With PBEsol, we obtain for rhombohedral Al₆Si₅ in No. 167 (-2.4% (0001) biaxial strain, out-of-plane dimension fixed) (remark: without LO-TO splitting) a highest phonon wavenumber at q = 0 (without LO–TO splitting) of 467 cm⁻¹. Calculations on tetragonal Si₂CGe in No. 115 with r2SCAN yield a cell volume per atom of 15.1 Å3/atom. With CHGNet 0.3.0+D3(BJ) (machine-learned potential), we obtain for monoclinic MgBe₂SeS₂ in No. 9 (uniaxially strained by +1.2% along [001]) (remark: without LO-TO splitting) a highest phonon wavenumber at q = 0 (without LO–TO splitting) of 510 cm⁻¹. With PBEsol, we obtain for orthorhombic Ca₂Pd₂Cu in No. 71 a polycrystalline longitudinal sound velocity of 4.421 km/s, an isotropic aggregate V_S of 2.256 km/s and a θ_D from elastic constants of 277.1 K. With PBEsol, we obtain for monoclinic AlNO₄ in No. 4 an isotropic aggregate V_S of 3.004 km/s and a θ_D from elastic constants of 447.4 K. Calculations on triclinic Mg₄ZnCdSe₆ in No. 1 with MACE-MPA-0+D3(BJ) (machine-learned potential) yield a modulus of rigidity (Hill average) of 17.04 GPa, an E_Hill of 46.01 GPa, a highest Γ-point phonon frequency of the simulation cell of 288.2 cm⁻¹, an enthalpy of mixing ΔH_mix from the Cc end members Mg₂CdSe₃ and Mg₂ZnSe₃ of 2.414 meV per atom, a ν_H of 0.350 and a polycrystalline longitudinal sound velocity of 4.298 km/s. With r2SCAN, we obtain for triclinic Li₂CaMgBr₄Cl₂ in No. 1 (uniaxially strained by +2% along [010]) (remark: without LO-TO splitting) a highest phonon wavenumber at q = 0 (without LO–TO splitting) of 289 cm⁻¹. Calculations on MgCu4Sn in F-43m (-1% biaxial strain in the (001) plane) with r2SCAN (remark: without LO-TO splitting) yield a highest phonon wavenumber at q = 0 (without LO–TO splitting) of 320 cm⁻¹. With HSE06, we obtain for trigonal CrTiSi₃C₅ in No. 156 (+1% (0001) biaxial strain, out-of-plane dimension fixed) a computed band gap of 0.87 eV. With PBEsol, we obtain for tetragonal KPt₂P₂ in No. 139 a density of electronic states g(E) within roughly 0.2 eV on either side of the Fermi level of 0.433 states/eV per atom, a Drude plasma energy ħω_p averaged over directions of 5.300 eV, an intraband plasma energy for polarisation parallel to the basal plane of 6.442 eV, a free-carrier plasma energy in the c direction of 1.135 eV, an orientation-averaged ρλ product of 12.76 10⁻¹⁶ Ω m² and a product of resistivity and electron mean free path in the ab plane of 8.634 10⁻¹⁶ Ω m². With r2SCAN+D3(BJ), we obtain for tetragonal YScAg₂ in No. 123 (fixed YScCu₂ cell) a density of electronic states g(E) within roughly 0.2 eV on either side of the Fermi level of 0.654 states/eV per atom, a Fermi-surface average of v_F of 4.633 10⁵ m/s, a Drude plasma energy ħω_p averaged over directions of 5.159 eV, an intraband plasma energy for polarisation parallel to the basal plane of 5.452 eV, a free-carrier plasma energy in the c direction of 4.519 eV and an orientation-averaged ρλ product of 10.86 10⁻¹⁶ Ω m². Calculations on cubic BaSrSi in No. 216 with TASK yield an effective mass of electrons of 0.97 m₀. Calculations on CuMgAs in P63mc with r2SCAN (remark: without LO-TO splitting) yield a highest phonon wavenumber at q = 0 (without LO–TO splitting) of 309 cm⁻¹. Calculations on orthorhombic Ta₅Fe in No. 65 with HSE06 yield a computed band gap of 0.00 eV. With BLYP, we obtain for rhombohedral LuCuO₂ in No. 166 (+1% equibiaxial strain in (101̄0)) a computed minimum direct energy gap of 2.903 eV. Calculations on rhombohedral ordered In₀.₇₅Al₀.₂₅As in No. 160 with HSE06 yield a unit cell dimension a of 4.242 Å, a length of lattice vector c of 41.62 Å, a mass per unit volume of 5.154 g/cm3 and a mean NN distance of 2.569 Å. With PET-MAD-S 1.6 (machine-learned potential), we obtain for hexagonal Ta₄Cu₃ in No. 191 a bulk modulus B of 175 GPa. With DD-PBE0, we obtain for orthorhombic dipotassium ditelluride (KTe) in No. 55 (-1.6% equibiaxial strain in (001)) a computed band gap of 1.69 eV. With r2SCAN, we obtain for cubic Rh₃Ir in No. 221 (+3% strain along [001], no Poisson relaxation) a density of electronic states g(E) within roughly 0.2 eV on either side of the Fermi level of 1.291 states/eV per atom, a Fermi-surface average of v_F of 5.036 10⁵ m/s, a strain-induced change in total energy of 18.02 meV per atom and a uniaxial stress (tension positive) of 13.41 GPa. With HSE06, we obtain for hexagonal PdIn in No. 194 (remark: without LO-TO splitting) a highest phonon wavenumber at q = 0 (without LO–TO splitting) of 184 cm⁻¹. With WC, we obtain for tetragonal MgZr₂Rh in No. 99 a density of electronic states g(E) within roughly 0.2 eV on either side of the Fermi level of 0.497 states/eV per atom and a Fermi-surface average of v_F of 4.017 10⁵ m/s. With PET-MAD-S 1.6+D3(BJ) (machine-learned potential), we obtain for rhombohedral Ca₃Zn₃Bi₂SbH₃ in No. 146 a cell volume per atom of 19.7 Å3/atom. With RPA@r2SCAN, we obtain for cubic LiHfRhSn in No. 216 a formation enthalpy of -0.78 eV/atom. Calculations on Cs2AgAuTe2 in P-6m2 with LDA yield a bulk modulus B of 34 GPa. Calculations on hexagonal Pd2Ge in P-62m (+3% biaxial strain in the (0001) plane) with r2SCAN+SOC yield a density of electronic states g(E) within roughly 0.2 eV on either side of the Fermi level of 0.239 states/eV per atom, a strain-induced change in total energy of 8.366 meV per atom and a direction-averaged in-plane stress σ_ip (positive for tension) of 2.194 GPa. Calculations on orthorhombic Ta₅MoN₆ in No. 44 with LDA yield a computed band gap of 0.00 eV. Calculations on ZnCdCl4 in P2221 with r2SCAN yield a formation enthalpy of -1.33 eV/atom. Calculations on MoPt2-type WPt₂ (under an applied pressure of 12 GPa) with PBEsol yield a lowest ω_opt(Γ) (< 0 if imaginary) of 120.6 cm⁻¹. With HISS, we obtain for trigonal KSrRhF₆ in No. 149 a cell volume per atom of 16.6 Å3/atom. Calculations on monoclinic Li₂Al₂SeS₃ in No. 5 with r2SCAN yield a cell volume per atom of 20.6 Å3/atom. With PBEsol, we obtain for monoclinic Ca₃AlGa₂Si₂NbO₁₄ in No. 5 (uniaxially strained by +1% along [100]) a computed minimum direct energy gap of 3.833 eV. With PET-OMAD-S (machine-learned potential), we obtain for orthorhombic ordered AlAs₀.₇₅Sb₀.₂₅ in No. 25 a bulk modulus B of 62 GPa.